Computed values

When orthorhombic ordered Hf₀.₅Zr₁.₅N [No. 38] is calculated with r2SCAN+SOC, the D(E) averaged from about 0.2 eV below to about 0.2 eV above E_F is 0.426 states/eV per atom.

We ran HSE06 hybrid DFT on a (100) slab of RuCuAl₄ (about 12 Å thick, with In for the outermost Al) (remark: doubtful) and found that its D(E) averaged from about 0.2 eV below to about 0.2 eV above E_F is 0.352 states/eV per atom.